Ca2AgAl in P21/m; DFT (r2SCAN); theoretical band gap: 0.00 eV
Ca3Ga2Sn2SiO12 in I41/acd; hybrid DFT (HSE06); theoretical band gap: 4.85 eV
Ba3CrTa2O9 in C2/m; hybrid DFT (HSE06); theoretical band gap: 2.33 eV
CuNi2Mn3(PO4)6 in P1; hybrid DFT (HSE06); theoretical band gap: 0.87 eV
monoclinic Bi1 Np1 Rb2 Te4 in P2/m; hybrid DFT (HSE06); theoretical band gap: 1.67 eV
monoclinic Cs2 Pa1 S6 Sc2 in C2/m; hybrid DFT (HSE06); theoretical band gap: 1.63 eV
hexagonal Au2 Sn2 Zn3 in P6_3/mmc; hybrid DFT (HSE06); theoretical band gap: 0.00 eV
triclinic Ni1 O24 P6 V5 in P1; r²SCAN+U; theoretical band gap: 0.23 eV
monoclinic Li(H2SeO3)(HSeO3) (lithium trihydrogen selenite) in Pc; hybrid DFT (HSE06); theoretical band gap: 5.86 eV; vs experimental value: optical gap = 4.9 eV (single crystal, 293 K, optical absorption edge)
tetragonal Cu2 S2 Sr1 in I4/mmm; hybrid DFT (HSE06); theoretical band gap: 2.13 eV
RbFeBr3 in P-1; r²SCAN+U+rVV10; theoretical band gap: 3.19 eV
tetragonal Rh1 Ru1 Si2 Y1 in I-4m2; DFT (r2SCAN); theoretical band gap: 0.00 eV
monoclinic Se2 Te4 V3 in C2/m; hybrid DFT (HSE06); theoretical band gap: 0.00 eV
monoclinic N3 S3 Sc2 Zr4 in C2/c; hybrid DFT (HSE06); theoretical band gap: 0.00 eV
monoclinic F2 Hg3 O2 in P2_1/c; DFT (r2SCAN); theoretical band gap: 0.63 eV
Ba5Sr5Ca2 in C2/m; DFT (r2SCAN); theoretical band gap: 0.00 eV